According to LDA on PBEsol geometries, randomly placed In atoms on Al sites in NiAl (Pm-3m) (25.0 per 100 lattice sites, or 50% of the Al sites) has a N(E_F) of 0.40 states/(eV atom). According to r2SCAN+rVV10 on r2SCAN geometries, an extra Ti atom in hydrogenated amorphous silicon carbonitride (SiCN:H) with 21% H (charge +4, Fermi level at mid-gap, mean over cells' lowest sites) (remark: not checked against measurements; the glass is a bond-switching model; the guest binds to a flaw of the glass in some cells; the glass settled further in some cells) has a heat of solution relative to bulk Ti of 3.37 eV and a formation energy with μ_Ti set to the energy of an isolated Ti atom of -1.50 eV. According to r2SCAN-D4/SMD//B3LYP-D4, the oxidation of the silicon model compound Si(SiH3)F2–H at the Si–H bond with ClO⁻ in water (3 further explicit waters, etchant at 1 mol/L, multistep oxidation) (remark: this method missed its lab check; no saddle was found, so a constrained structure stands in for it) has a free energy of the Si–O bond-forming transition state TS1 relative to the isolated reactants at 25 °C of 33.9 kJ/mol. According to PBE0-D3(BJ)//ωB97X-D3(BJ), the gas-phase ion-pair formation e⁻ + Mo(NMe2)3 → Mo(NMe2)2⁻ + NMe2⁺ (rearranged) + e⁻ (remark: not checked against measurements) has a thermochemical threshold at 0 K of 8.65 eV. According to r2SCAN+rVV10, initially unpassivated niobium (110) surface with fluorine adsorbed to an areal density of 6.5 atoms/nm² (0.92 nm² cell) has a Q_Bader (mean, before modification) of surface Nb that ends up bonded to 1 added F of -0.10 e, a mean atoms-in-molecules (AIM) Bader charge after the modification for surface Nb having 1 added F in its coordination shell of 0.20 e, an avg. Nb-Nb back bond length, surface before modification, intact bonds, surface Nb with 1 added F of 2.827 angstrom and a mean bond distance from surface Nb carrying 1 added F to its back-bonded Nb neighbours, intact bonds, after modification of 2.835 angstrom. According to HSE, the point defect Au_Si in beta-SiC (net spin 1 μB at charge +2 and 2 μB at charge +1) (remark: such values missed their lab check) has a structural relaxation energy of the q = +2 state from the atomic positions of the q = +1 state of 0.20 eV, a S (q = +2, from the q = +1 geometry) of 3.4, an energy of the effective phonon mode at charge +2, 1D configuration coordinate for the +2/+1 transition of 45 meV, a structural relaxation energy of the q = +1 state from the atomic positions of the q = +2 state of 0.21 eV, a S (q = +1, from the q = +2 geometry) of 3.4 and an energy of the effective phonon mode at charge +1, 1D configuration coordinate for the +2/+1 transition of 48 meV. According to HISS, C on Si's site next to Sb on Si's site in diamond cubic Si (Fd-3m) (net spin 1 μB at charge 0 and 0 μB at charge -1) (remark: such values missed their lab check) has a Franck-Condon photoionization energy for electron release from charge -1 of 0.25 eV and a vertical transition energy for radiative hole capture, initial charge state -1 of 1.17 eV. According to RPBE ΔSCF on r2SCAN+rVV10 geometries, a Sn atom (in H2Sn; bonded to 2 H, and to 3 Cu of the surface) of reacted SnH4 (split into H2Sn (on Cu) and 2 × H (on Cu)) on bare Cu(111) slab (coverage 1.14 per nm²) (remark: its lab check passed, but had no case like this; its calibration, in a metal, may not carry over; other products may be lower) has a Sn 3d5/2 core-level binding energy relative to E_F (calibrated against one experimental peak) of 484.92 eV. At the PBEsol ΔSCF on r2SCAN+rVV10 geometries level, a surface Co atom (bonded to 9 Co, and to I of the adsorbate; level with the adsorbate-free surface's top heavy atom; one of 10 alike) beside reacted SiI4 (split into Si (on Co) and 4 × I (on Co)) on bare Co(0001) (coverage 1.19 per nm²) (remark: its lab check passed, but had no case like this; its calibration, in a metal, may not carry over; other products may be lower; about the mean of a spin-split line) shows a Co 2p3/2 core-level binding energy relative to E_F (calibrated against one experimental peak) of 778.16 eV. At the r2SCAN+rVV10 with HSE06 band edges level, the point defect Ir_Sb in BiSbTe3 (P2/m) (an ordered alloy, with the pure elements as reservoirs) (remark: an unsure finite-size correction; not checked against measurements) shows a formation energy (E_F = E_g/2) of 0.43 eV and a ground-state defect charge for E_F − E_V = E_g/2 of 0.00 e. According to r2SCAN+rVV10 with HSE06 band edges, the point defect Mo_i in ordered GeSe0.25S0.75 (P-1) (an ordered alloy, in the growth that favours it most, with chemical potentials relative to the elements of -1.78 eV for Mo) (remark: a lower state may be missing; an unsure finite-size correction; not checked against measurements) has a charge-state +4 formation energy (E_F at the VB maximum) of 2.11 eV. According to r2SCAN-D4//ωB97X-D3(BJ), the gas-phase dissociative ionization e⁻ + CrO2H(NMe2) → CrO2H + NMe2⁺ (rearranged) + 2 e⁻ (remark: not checked against measurements; the double hybrid and the other functionals disagree) has a thermochemical threshold at 0 K of 9.44 eV.